Computed values

L12 TiZn3 (Pm-3m), (111) surface, 6.7 Å film / DFT (PBE) / N(E) within ~0.2 eV of EF: 0.900 states/eV per atom
monoclinic CoNiSi2(001) slab (P2_1), 13.3 Å film / vdW-DF2 / N(E) within ~0.2 eV of EF: 0.473 states/eV per atom
TiSiGe (F222), (110) surface, 6.3 Å film / DFT (PBEsol) / N(E) within ~0.2 eV of EF: 0.505 states/eV per atom
hexagonal LuSi2 (P6/mmm) / DFT (PBE) / N(E) within ~0.2 eV of EF: 0.550 states/eV per atom / average Fermi velocity: 6.943 10⁵ m/s
rhombohedral CdSnS3 (R3m), atomically thin sheet, 1 layer / DFT-LDA / N(E) within ~0.2 eV of EF: 0.320 states/eV per atom
monoclinic GaAl6(100) slab (C2/m), 14.1 Å film / DFT-LDA / N(E) within ~0.2 eV of EF: 0.428 states/eV per atom
Al, slab model of the (10-10) surface, about 7 Å thick / MS2 / N(E) within ~0.2 eV of EF: 0.436 states/eV per atom
orthorhombic TiNiGeSi(100) slab (Pmn2_1), 7.7 Å film / RPBE / N(E) within ~0.2 eV of EF: 0.566 states/eV per atom
HfTiSe4 (C2/m) / PBE+D3(BJ) / N(E) within ~0.2 eV of EF: 0.206 states/eV per atom
AuAg, slab model of the (11-20) surface, about 9 Å thick ({110} on the underlying cubic axes), with Zn for the outermost Ag / DFT (PBEsol) / N(E) within ~0.2 eV of EF: 0.291 states/eV per atom
orthorhombic HfTiNbN3 (Imm2) / DFT (PBE) / N(E) within ~0.2 eV of EF: 0.364 states/eV per atom
orthorhombic TaW(100) slab (Cmmm), 4.9 Å film / DFT (PBEsol) / N(E) within ~0.2 eV of EF: 1.332 states/eV per atom
orthorhombic PdNiGeSi (Pmn2_1) / DFT-LDA / N(E) within ~0.2 eV of EF: 0.260 states/eV per atom
CdI2-type FeBr2 (P-3m1), atomically thin sheet, 1 layer / DFT-LDA / N(E) within ~0.2 eV of EF: 0.865 states/eV per atom / spin polarization near the Fermi level: -99.99 % / maximum site-projected spin moment: 3.410 Bohr magnetons
Th2Cu (I4/mcm), (101) surface, 4.4 Å film / r2SCAN meta-GGA / N(E) within ~0.2 eV of EF: 1.051 states/eV per atom
hexagonal MoWN2(11-20) slab (P-6m2), 4.3 Å film / rev-vdW-DF2 / N(E) within ~0.2 eV of EF: 0.637 states/eV per atom